Simulation summary

Within r2SCAN+rVV10, a 2-atom Mn cluster on CH3-terminated Si(111), with one CH3 per top-layer Si atom (remark: this method missed its lab check; reactions weren't searched for, so a lower one may exist) is found to have an energy difference E(surface bonds broken) − E(lowest intact form) of -0.38 eV.